DFT results

We ran r²SCAN+SOC on a neutral vacant B site in Ir3B2 (Fdd2) (cell size N_atoms = 30) and found that its average DOS within approximately ±0.4 eV of the Fermi level is 0.607 states/eV per atom.

We ran HISS on half-Heusler ZrRuSb and found that its average DOS within approximately ±0.4 eV of the Fermi level is 0.920 states/eV per atom.

When Co substituting for Ni (next to 8 Fe and 4 Mn) in Mn3Fe6PdNi2 (P4mm) (1 in 8) is calculated with r²SCAN+rVV10, the average DOS within approximately ±0.4 eV of the Fermi level is 0.634 states/eV per atom, the spin polarization near the Fermi level is -52.48 %, the net μ_spin per cell is 120.8 μB and the maximum spin magnetic moment on a single atom is 3.648 μB.

When Eu substituting for Ba in BaPt4In (F-43m) (1 out of 4) is calculated with PBEsol+U, the average DOS within approximately ±0.4 eV of the Fermi level is 0.447 states/eV per atom, the spin polarization near the Fermi level is 15.92 %, the net μ_spin per cell is 6.853 μB and the maximum spin magnetic moment on a single atom is 6.661 μB.